{"formula": "Ca6Pd5Ag", "sg": "Cmmm", "case": "(010) surface, 22.3 Å film", "xc": "r2SCAN+SOC", "work function [eV]": 2.87}
{"formula": "vanadium silver gallium carbide V4AgGaC2", "sg": "P-6m2, No. 187", "case": "(11-20) surface, 7.2 Å thick layer", "xc": "r2SCAN+D3(BJ)-ATM", "work function [eV]": 3.76}
{"formula": "Au-Ag-Sn compound Au4Ag4Sn", "sg": "I4/mmm, No. 139", "case": "(110) surface, 18.9 Å thick layer", "xc": "HSE12s", "work function [eV]": 4.34}
{"formula": "Ti-Ag-In compound TiAgIn", "sg": "P6_3/mmc, No. 194", "case": "(11-20) surface, 9.3 Å thick layer", "xc": "r2SCAN+D3(BJ)", "work function [eV]": 4.49}
{"formula": "yttrium tungsten boride YWB4", "sg": "Pbam, No. 55", "case": "(010) surface, 5.8 Å thick layer", "xc": "HSE06 hybrid DFT", "remark": "doubtful: the k-mesh, or the interpolation on it, may be too coarse", "work function [eV]": 4.29}
{"formula": "Mg-In-Bi compound Mg2InBi", "sg": "Pmmn, No. 59", "case": "(100) surface, 10.6 Å thick layer", "xc": "DFT-LDA", "remark": "doubtful: the cells may differ in a second way, such as a distortion that only some of them made, so their differences needn't come from the stated change", "work function [eV]": 3.99}
{"formula": "cesium molybdenum telluride CsMo3Te3", "sg": "P6_3/m, No. 176", "case": "(10-10) surface, 8.7 Å thick layer", "xc": "DFT-LDA", "remark": "doubtful", "work function [eV]": 3.05}
{"formula": "Mn-Co compound Mn3Co2", "sg": "C2/m, No. 12", "case": "(100) surface, 8.2 Å thick layer", "xc": "r2SCAN meta-GGA", "remark": "doubtful", "work function [eV]": 4.68}
{"formula": "CoPt", "sg": "P4/nmm", "case": "(110) surface, 7.6 Å film", "xc": "DFT (PBEsol)", "work function [eV]": 5.30}
{"formula": "niobium tungsten molybdenum sulfide NbW2Mo2S10", "case": "neutral Va_S (next to 2 Mo and 1 Nb) in a sheet, supercell of 30 atoms", "xc": "HSE06 hybrid DFT", "work function [eV]": 5.86}
{"formula": "Ti-Ir compound TiIr", "case": "thin film exposing the (010) face, t_film ≈ 8 Å, surface ∥ parent {110}_tet, Co replacing the outermost Ir", "xc": "r2SCAN-L", "work function [eV]": 4.05}
{"formula": "Ni-Sn compound NiSn4", "sg": "P4/nbm, No. 125", "case": "(100) surface, 6.3 Å thick layer", "xc": "HSE06 hybrid DFT", "remark": "doubtful", "work function [eV]": 4.31}